Calculated properties

Nd₂O₂Se(0001)/Si(111) heterojunction, coincidence cell 2 / r2SCAN+rVV10 with HSE06 band edges (remark: 4f levels left out) / VBO (Nd₂O₂Se − Si) -1.65 eV / CBO (Nd₂O₂Se − Si) 0.214 eV
CuTiGeAs (P4/nmm) / DFT (r2SCAN) / density ρ 7.09 g cm⁻³ / energy above the convex hull of competing phases 72 meV/atom / cohesion energy 4.29 eV per atom / total density of states (TDOS) at EF 0.21 per eV per atom
CsBr(110)/HfSiO₄(100) / r2SCAN+rVV10 / ideal work of separation (W_sep) 0.657 J/m^2 / minimum interfacial distance 2.73 Å / interface dipole (ID) -1.95 eV
junction between SrHfO₃ and KTaₓNb₁₋ₓO₃ (x = 0.75) grown on NdScO₃(001) / a dielectric-dependent hybrid with spin–orbit coupling (remark: this method failed a lab check: barrier for electrons) / CBO (KTa₀.₇₅Nb₀.₂₅O₃ − SrHfO₃) -2.55 eV
monolayer BiOI on PdBi2 / r2SCAN+rVV10 / energy per unit area to separate the interface into unrelaxed slabs 0.288 J/m^2 / interfacial separation d_int 3.67 Å / work function Φ of the contact 3.81 eV / E_vac(with sheet) − E_vac(without sheet) 0.526 eV
MgCu₂(111) deposited on BaSe₃(100) / r2SCAN+rVV10 with HSE06 band edges (remark: this method failed a lab check: a barrier's change between two metals on one substrate) / n-type Schottky barrier height 1.01 eV / p-type Schottky barrier height 0.848 eV
Ta₂C(101̄0)/BiNbO₄(110) / r2SCAN+rVV10 / minimum interfacial distance 1.92 Å / interface dipole (ID) -1.05 eV
Y₃Ge₄(001)/rhombohedral InSe(0001) / r2SCAN+rVV10 (remark: this method failed a lab check: work of separation) / ideal work of separation (W_sep) 0.774 J/m^2